DFT results

crystal, space group, case, theory, remark, log₁₀(N_vac/N_host) for a trapped S fraction of 0.5 at T = 100 °C, log₁₀(N_vac/N_host) for a trapped S fraction of 0.5 at T = 400 °C, log₁₀(N_vac/N_host) for a trapped S fraction of 0.5 at T = 800 °C
tantalum carbide, #225, S trapped at a vacancy of Ta, r2SCAN+rVV10 on rescaled r2SCAN geometries, "not checked against measurements; the small cell strains the interstitial, raising its energy", -58.5, -32.7, -20.8
ZrN, Fm-3m, S trapped at a vacancy of Zr, r2SCAN+rVV10 on rescaled r2SCAN geometries, "not checked against measurements; the lowest interstitial has a host atom off its site, which may take a high barrier to reach; in the undisturbed crystal it would dissolve less, bind to vacancies much more strongly and perhaps move faster; the small cell strains the interstitial, raising its energy", -26.3, -14.7, -9.2
molybdenum disilicide, #139, S trapped at a vacancy of Mo, r2SCAN+rVV10 on rescaled r2SCAN geometries, not checked against measurements, -66.1, -36.9, -23.3